PBE0-D3(BJ) run on gaseous Sc(iPr)3 finished: Sc-C distance (centre to ligand) = 2.183 Å, intrinsic atomic orbital charge on the central Sc = 1.26 e, Bader charge on the central Sc = 1.81 e
ωB97X-D3(BJ) run on gas-phase ligand exchange Sc(MeCp)3 + AlH3 → ScH(MeCp)2 + AlH2(MeCp) finished: Sc-C distance (reacting bond in the first reactant) = 2.50 Å, Sc-C Mayer bond order (reacting bond in the first reactant) = 1.63, Hirshfeld charge on the Sc in the first reactant = 0.42 e, Al-H distance (reacting bond in the second reactant) = 1.59 Å, Al-H Mayer bond order (reacting bond in the second reactant) = 0.95, Hirshfeld charge on the Al in the second reactant = 0.49 e
ωB97X-D3(BJ) run on product complex of the gas-phase silylation ScCp3 + SiH4 → Sc(SiH3)Cp2 + CpH, total electron spin 0 finished: Sc-C distance (bond that the reaction breaks) = 2.91 Å, Sc-C Mayer bond order (bond that the reaction breaks) = 0.31, H-Si distance (bond that the reaction breaks) = 2.97 Å, H-Si Mayer bond order (bond that the reaction breaks) = 0.00, Sc-Si distance (bond that the reaction forms) = 2.69 Å, Sc-Si Mayer bond order (bond that the reaction forms) = 0.83
ωB97X-D3(BJ) run on bimolecular gas-phase exchange ScBr3 + Zn(C2H5)2 → Sc(C2H5)Br2 + Zn(C2H5)Br finished: Sc-C distance (new bond in the first product) = 2.11 Å, Sc-C Mayer bond order (new bond in the first product) = 1.02, Hirshfeld charge on the Sc in the first product = 0.55 e, Zn-Br distance (new bond in the second product) = 2.24 Å, Zn-Br Mayer bond order (new bond in the second product) = 1.04, Hirshfeld charge on the Zn in the second product = 0.48 e
ωB97X-D3(BJ) run on gaseous ScMe2(OH)⁻, doublet, anion of: hydroxodimethylscandium finished: Sc-C distance (center to ligand) = 2.251 Å, Sc-O distance = 1.926 Å, C-Sc-C angle = 108 degrees, C-Sc-O angle = 113 degrees